First-principles data

At the transition-state theory on r²SCAN+rVV10 level, a single Ti adatom on Al(111) under 1.5% of biaxial tension (remark: not checked against measurements; the prefactor is assumed, and may be tenfold off) shows a rate per path of exchange with a surface atom (25 °C) of 1.5 s⁻¹, a rate per path of exchange with a surface atom (100 °C) of 440 s⁻¹, a rate per path of exchange with a surface atom (250 °C) of 300000 s⁻¹ and a rate per path of exchange with a surface atom (400 °C) of 1.1e+07 s⁻¹.
At the transition-state theory on RPBE with r²SCAN+rVV10's prefactor level, a single Re adatom on the Cu(110) surface (remark: the same calculation in r2SCAN+rVV10 missed its lab check on barriers; the adatom is metastable, as it's lower once it enters or rearranges the surface; functionals disagree on its spin; the prefactor is assumed, and may be tenfold off; only a scale, as the barrier is under 3 kT) shows a rate per path of exchange with a surface atom (25 °C) of 1.8e+11 s⁻¹, a rate per path of exchange with a surface atom (100 °C) of 3.2e+11 s⁻¹, a rate per path of exchange with a surface atom (250 °C) of 6.3e+11 s⁻¹ and a rate per path of exchange with a surface atom (400 °C) of 9.2e+11 s⁻¹.